First-principles data

SiO2 (P6222) (-2% biaxial strain in the (11-20) plane) was studied in PBE+D3(BJ) (remark: doubtful), where its hole effective mass mh* harmonically averaged over directions equals 2.389 m_0.
Within SCAN, GaAl₃Sb₂As₂ (Cmm2) (+3.6% biaxial strain in the (001) plane) is found to have a hole effective mass mh* harmonically averaged over directions of 0.126 m_0.